{"compound": "PdNi₃", "space_group": "#65", "system": "-2.4% biaxial strain in the (100) plane", "method": "DFT-PBEsol", "calculated energy band gap [eV]": 0.00}